(CH3)3CN adsorbed on Si-terminated tetragonal WSi2(112) by r2SCAN+rVV10//rev-vdW-DF2 (remark: the same calculation in rev-vdW-DF2 missed its lab check) → energy of formation from CH4(g), NH3(g) and H2(g) 2.09 eV
Ru(CH2CHCHCH2)(CO) adsorbed on the Ru(0001) surface by RPBE//rev-vdW-DF2 (remark: the same calculation in rev-vdW-DF2 missed its lab check) → formation energy taking Ru(s), CH4(g), H2O(g) and H2(g) as the reference states 6.38 eV
an O vacancy holding one H in amorphous InGaZnO4, mean over sites, Fermi level at the conduction band minimum, against ½O2 and ½H2 by HSE06 (remark: a learned potential made the glass; not checked against measurements; some of its traps are shallow in r2SCAN, and may ionise in a larger cell) → energy of formation for charge state -1 4.71 eV
cyclo[C(CC)CHCH(O)CHCHCH] adsorbed on Mo(111) by rev-vdW-DF2 (remark: this method missed its lab check) → energy of formation from CH4(g), H2O(g) and H2(g) 6.49 eV
SiFCH3 adsorbed on the W(110) surface by rev-vdW-DF2 (remark: this method missed its lab check) → reaction energy of formation from gaseous CH4, SiH4, HF and H2 -2.25 eV
CHNH adsorbed on Al/Sc-terminated Al3Sc(111) by rev-vdW-DF2 (remark: this method missed its lab check) → energy of formation from CH4(g), NH3(g) and H2(g) 0.86 eV
atomic H adsorbed on Al-terminated RuAl(100) precovered with 7.4 Al per nm², 1.07 nm² cell by optB88-vdW//rev-vdW-DF2 (remark: the same calculation in rev-vdW-DF2 missed its lab check on clean surfaces) → E_form (ref. H2(g)) -0.01 eV, coverage-induced change in adsorption energy from the clean surface (positive if weaker) 0.24 eV
Cp adsorbed on Si-terminated NiSi2(111) by optB88-vdW//rev-vdW-DF2 (remark: the same calculation in rev-vdW-DF2 missed its lab check) → formation energy referenced to gas-phase CH4 and H2 5.10 eV
SiCl2F adsorbed on Si-terminated Mo5Si3(110) by r2SCAN+rVV10//rev-vdW-DF2 (remark: the same calculation in rev-vdW-DF2 missed its lab check) → reaction energy of formation from gaseous HF, SiH4, HCl and H2 -4.06 eV
CH3CCHC adsorbate on a Sc/Si-terminated ScSi(010) slab (bulk axes c < a < b) by RPBE//rev-vdW-DF2 (remark: the same calculation in rev-vdW-DF2 missed its lab check) → formation energy referenced to gas-phase CH4 and H2 5.17 eV
SiHOC(CH3)(CHC(CH3)(O)) on Ir(211) by rev-vdW-DF2 (remark: this method missed its lab check) → reaction energy of formation from gaseous CH4, H2O, SiH4 and H2 0.89 eV
N on O's site in amorphous In-Ga-Zn oxide (In:Ga:Zn = 1:3:2), at an O site originally bonded to Ga at 1.85 Å, In at 2.06 Å, In at 2.12 Å, Zn at 2.47 Å, Fermi level at the conduction band minimum, against ½N2 and ½O2 by DD-PBE0 (remark: a learned potential made the glass; not checked against measurements, and a related check on crystals missed; one site in one model) → energy of formation for charge state +1 6.94 eV, energy of formation for charge state -1 3.18 eV